Within LDA, monoclinic In₆TeSe₂S₃ [Cm] (remark: doubtful: it includes the strain energy of another functional's geometry) is found to have an In₂SeS–In₂TeS mixing energy (R3m endmembers as reference) of -1.025 meV atom⁻¹.